[transition-state theory on optB88-vdW//r2SCAN+rVV10] OH-terminated amorphous HfO2 (6.7 OH nm⁻²), reaction C7H18NO3Si* + H* → C7H19NO3Si at a full inhibitor layer of (3-aminopropyl)triethoxysilane (bound by APTES + H* → SiC7H18NO2* + C2H6O; 1.7 per nm²), 1.19 nm² surface unit cell (remark: r2SCAN+rVV10 missed its lab check on layers' densities and losses; one patch of a glass that a learned potential made; the loss may only thin the layer; the reference surface relaxed to a lower form): log₁₀ of the net reaction rate per surface site (s⁻¹) at 150 °C, side reactions ignored = -24.8, log₁₀ of the net reaction rate per surface site (s⁻¹) at 250 °C, side reactions ignored = -15.7, log₁₀ of the net reaction rate per surface site (s⁻¹) at 350 °C, side reactions ignored = -9.6, log₁₀ of the net reaction rate per surface site (s⁻¹) at 450 °C, side reactions ignored = -5.1